compound & case & method & remark & result \\
\hline
4H-silicon carbide & Sr atom occupying a Si lattice site, 4H, Si(k) site, q = -2, defect concentration 1×10²⁰ cm⁻³, free-carrier scattering neglected & r2SCAN + T-matrix and Boltzmann transport & this method missed its lab check on dopants that give free carriers; the defect's scattering is probably a little low; may not be converged in the phonon mesh & κ$_{L}$ (⊥ c, 300 K) 150 W m⁻¹ K⁻¹; κ$_{L}$ ∥ c at 300 K 129 W m⁻¹ K⁻¹ \\
gas-phase electron-impact dissociative ionization e + AuCl(CO) → AuCl⁺ + CO + 2e & - & CCSD(T)//ωB97X-D3(BJ) & not checked against measurements & thermochemical threshold E$_{th}$(0 K) 12.66 eV \\